Simulation summary

According to r²SCAN+U+rVV10 shifted to the HSE06 gap, rhombohedral CsCo2InCl8 (space group R-3, rhombohedral) has a refractive index at 589 nm (across c) of 1.83 and a refractive index at 589 nm (along c) of 1.85.

At the DFT-r2SCAN level, tetragonal NbCo2Ru (space group P4/mmm, tetragonal) shows a formation energy of -0.09 eV/atom.